Formula, Case, Method, Remark, Result
gaseous CrH, name: chromium monohydride, CCSD(T)//ωB97X-D3(BJ), not checked against measurements, vertical ionization energy 7.61 eV; IP_ad 7.58 eV; EA_vert 0.49 eV
gaseous HfF4(OMe2), name: (dimethyl ether)tetrafluorohafnium, PBE0-D3(BJ)//ωB97X-D3(BJ), not checked against measurements, vertical ionization energy 11.53 eV; AIE (cation is a loosely bound fragment complex) 10.12 eV
gaseous GeCl2(NMe2), name: dichloro(dimethylamido)germanium, PBE0-D3(BJ)//ωB97X-D3(BJ), not checked against measurements, vertical ionization energy 8.18 eV; IP_ad 7.42 eV; EA_vert 2.00 eV; EA (adiabatic) 2.90 eV; vertical electron detachment energy of the anion 3.68 eV
gaseous Mo(MeCp)(CO), name: carbonyl(methylcyclopentadienyl)molybdenum, B2GP-PLYP-D3(BJ)//ωB97X-D3(BJ), a ground state's spin is unsure; spin-contaminated, vertical ionization energy 6.56 eV
gaseous CH2FI, name: fluoroiodomethane, PBE0-D3(BJ)//ωB97X-D3(BJ), -, vertical ionization energy 9.75 eV; IP_ad 9.63 eV
gaseous SnMe2Et, name: ethyldimethyltin, r2SCAN-D4//ωB97X-D3(BJ), not checked against measurements, vertical ionization energy 7.11 eV; IP_ad 6.32 eV; EA_vert 0.84 eV; EA (adiabatic) 1.53 eV; vertical electron detachment energy of the anion 1.87 eV
gaseous AsF2Br, name: bromodifluoroarsine, r2SCAN-D4//ωB97X-D3(BJ), this method's mean absolute error is over its lab check's limit, vertical ionization energy 11.01 eV
gaseous RuBr(CO)2, name: bromodicarbonylruthenium, CCSD(T)//ωB97X-D3(BJ), not checked against measurements, vertical ionization energy 9.35 eV; IP_ad 8.65 eV; EA_vert 2.70 eV; EA (adiabatic) 2.96 eV; vertical electron detachment energy of the anion 3.08 eV
gaseous Ir(CO)(CNMe), name: carbonyl(methyl isocyanide)iridium, B2GP-PLYP-D3(BJ)//ωB97X-D3(BJ), not checked against measurements, vertical ionization energy 7.57 eV; EA (adiabatic) 1.79 eV; vertical electron detachment energy of the anion 2.77 eV
gaseous RuH2(PF3)3, name: dihydridotris(trifluorophosphine)ruthenium, PBE0-D3(BJ)//ωB97X-D3(BJ), not checked against measurements, vertical ionization energy 9.68 eV; IE_ad (rearranged cation structure) 8.02 eV; EA_vert 1.63 eV; EA (adiabatic) 2.27 eV; vertical electron detachment energy of the anion 3.15 eV
gaseous Al(OAc), name: (acetato)aluminium, PBE0-D3(BJ)//ωB97X-D3(BJ), not checked against measurements, vertical ionization energy 8.13 eV; IP_ad 7.79 eV
gaseous ZrCp(NH2)2, name: diamido(cyclopentadienyl)zirconium, ωB97M-V//ωB97X-D3(BJ), not checked against measurements, vertical ionization energy 5.64 eV; IP_ad 5.60 eV
gaseous Se(OH)2, name: dihydroxoselenium, r2SCAN-D4//ωB97X-D3(BJ), not checked against measurements, vertical ionization energy 9.00 eV; IP_ad 8.62 eV; EA (adiabatic) 0.86 eV; vertical electron detachment energy of the anion 2.47 eV
gaseous VCp, name: (cyclopentadienyl)vanadium, CCSD(T)//ωB97X-D3(BJ), -, vertical ionization energy 5.77 eV; IP_ad 5.69 eV
gaseous BMe3(NCMe), name: (acetonitrile)trimethylboron, B2GP-PLYP-D3(BJ)//ωB97X-D3(BJ), not checked against measurements, vertical ionization energy 9.29 eV; IP_ad 8.10 eV; EA (adiabatic) 0.17 eV; vertical electron detachment energy of the anion 1.53 eV
gaseous SiClI3, name: chlorotriiodosilane, r2SCAN-D4//ωB97X-D3(BJ), this method's mean absolute error is over its lab check's limit, vertical ionization energy 8.98 eV
gaseous SnF2, name: tin difluoride, B2GP-PLYP-D3(BJ)//ωB97X-D3(BJ), not checked against measurements, vertical ionization energy 11.37 eV; IP_ad 11.13 eV; EA_vert 0.89 eV; EA (adiabatic) 1.04 eV; vertical electron detachment energy of the anion 1.15 eV
gaseous ZrF4(PMe3), name: tetrafluoro(trimethylphosphine)zirconium, ωB97M-V//ωB97X-D3(BJ), not checked against measurements, vertical ionization energy 9.87 eV; IP_ad 8.45 eV
gaseous Mg(NEt2)(OH), name: (diethylamido)(hydroxo)magnesium, ωB97M-V//ωB97X-D3(BJ), not checked against measurements, vertical ionization energy 7.40 eV; IP_ad 7.18 eV; EA (adiabatic) 0.13 eV; vertical electron detachment energy of the anion 0.85 eV
gaseous RhI, name: rhodium monoiodide, PBE0-D3(BJ)//ωB97X-D3(BJ), "not checked against measurements; includes a large, rough spin-orbit shift", vertical ionization energy 8.23 eV
gaseous SiHFCl, name: chlorofluorosilyl radical, B2GP-PLYP-D3(BJ)//ωB97X-D3(BJ), not checked against measurements, vertical ionization energy 9.25 eV; EA_vert 1.16 eV; vertical electron detachment energy of the anion 2.67 eV
gaseous GeMe(SiH3), name: methyl(silyl)germanium, PBE0-D3(BJ)//ωB97X-D3(BJ), not checked against measurements, vertical ionization energy 8.14 eV; IP_ad 7.61 eV; EA_vert 1.19 eV; EA (adiabatic) 1.36 eV; vertical electron detachment energy of the anion 1.43 eV
gaseous SbOF, name: fluorooxoantimony, ωB97M-V//ωB97X-D3(BJ), not checked against measurements, vertical ionization energy 10.67 eV; IP_ad 10.27 eV; EA_vert 1.49 eV; EA (adiabatic) 1.68 eV; vertical electron detachment energy of the anion 1.80 eV
gaseous Ge(NMe2), name: (dimethylamido)germanium, CCSD(T)//ωB97X-D3(BJ), not checked against measurements, vertical ionization energy 6.51 eV; IP_ad 6.44 eV; EA_vert 0.11 eV
gaseous ZrCl4(NHMe2), name: tetrachloro(dimethylamine)zirconium, ωB97M-V//ωB97X-D3(BJ), not checked against measurements, vertical ionization energy 10.89 eV; AIE (cation is a loosely bound fragment complex) 8.92 eV; EA_vert 0.85 eV; EA (adiabatic) 1.35 eV; vertical electron detachment energy of the anion 1.68 eV
gaseous ZrCl3(O2CH), name: trichloro(formato)zirconium, ωB97M-V//ωB97X-D3(BJ), not checked against measurements, vertical ionization energy 11.56 eV; IP_ad 10.57 eV; EA_vert 1.04 eV; EA (adiabatic) 1.53 eV; vertical electron detachment energy of the anion 2.02 eV
gaseous PtOBr2, name: dibromooxoplatinum, r2SCAN-D4//ωB97X-D3(BJ), not checked against measurements; a ground state's spin is unsure; lacks the spin-orbit correction, vertical ionization energy 9.66 eV
gaseous Ti(NHMe)(OMe)3, name: trimethoxo(methylamido)titanium, ωB97M-V//ωB97X-D3(BJ), not checked against measurements, vertical ionization energy 8.48 eV; IP_ad 7.48 eV; EA (adiabatic) 0.47 eV; vertical electron detachment energy of the anion 1.21 eV
gaseous ScCl3(C2H4), name: trichloro(ethylene)scandium, r2SCAN-D4//ωB97X-D3(BJ), not checked against measurements, vertical ionization energy 10.40 eV; IE_ad (rearranged cation structure) 9.98 eV; EA_vert 1.26 eV; EA (adiabatic) 2.06 eV; vertical electron detachment energy of the anion 2.79 eV
gaseous H2CS, name: thioformaldehyde, PBE0-D3(BJ)//ωB97X-D3(BJ), -, vertical ionization energy 9.24 eV; IP_ad 9.20 eV
gaseous BMe2(NH3), name: amminedimethylboron, PBE0-D3(BJ)//ωB97X-D3(BJ), not checked against measurements, vertical ionization energy 5.56 eV; IP_ad 4.64 eV
gaseous MoCl2(PMe3), name: dichloro(trimethylphosphine)molybdenum, PBE0-D3(BJ)//ωB97X-D3(BJ), not checked against measurements, vertical ionization energy 7.29 eV; IP_ad 6.78 eV; EA_vert 0.53 eV